{"formula": "trigonal magnesium tin nitride", "sg": "P3m1", "xc": "r2SCAN+rVV10", "bulk modulus [GPa]": 164}
{"formula": "rhombohedral Zn3Ge5Re4O6N10", "sg": "R3m", "xc": "PBEsol", "formation enthalpy [eV atom⁻¹]": -0.72}
{"formula": "monoclinic HfTa3Ir4Ge4H", "sg": "Cm", "case": "without spin polarization", "xc": "r²SCAN", "density ρ [g/cm^3]": 13.46, "cohesive energy per atom [eV atom⁻¹]": 6.53}
{"formula": "YPbGe2", "sg": "Cmcm", "xc": "LDA", "average volume per atom [Å³ per atom]": 22.3}